Crystal  Space group  Method  Remark  Formation energy from the elements [eV/atom]
BaBiMnP  I4/mmm, No. 139  LDA  doubtful: it includes the strain energy of another functional's geometry  -0.6
BNb2  P-3m1, No. 164  GGA-PBE  doubtful: it includes the strain energy of another functional's geometry  -0.3
ordered HfW0.5Mo0.5O4  Cmmm, No. 65  GGA-PBEsol  doubtful: it includes the strain energy of another functional's geometry  -2.7
WMo3Te8  Pmm2  PET-OMat-S (machine-learned potential)  doubtful: it includes the strain energy of another functional's geometry  -0.2
MgCdZn6S8  P-42m  revPBE  doubtful: it includes the strain energy of another functional's geometry  -0.8
AgAuSn2  P3m1, No. 156  PW91  doubtful: it includes the strain energy of another functional's geometry  -0.1
CoNiRu2Si8  R3m, No. 160  PET-OMat-S (machine-learned potential)  -  -0.4
Pb3HgVP4  P-43m  GGA-PBE  doubtful: it includes the strain energy of another functional's geometry  0.2
HfTi2N3  I4/mmm  PET-MAD-S 1.6 (machine-learned potential)  -  -2.0
AlAsN2  P3m1, No. 156  PET-OMat-S (machine-learned potential)  -  -0.2
ClNi2P  P3m1, No. 156  GGA-PBEsol  -  -0.2
Pb2HfTaO6  P4/mmm  GGA-PBE  doubtful: it includes the strain energy of another functional's geometry  -2.3
C3GeHf3Sn  R3m, No. 160  GGA-PBE  doubtful: it includes the strain energy of another functional's geometry  0.1
ordered Hg0.5Zn0.5Te  P-4m2, No. 115  PBE+D3  -  -0.2
BiCl2P2Ta  P-6m2, No. 187  rev-vdW-DF2  -  0.0
Gd2Ni3Tb2  P-3, No. 147  PBE+U  -  -0.3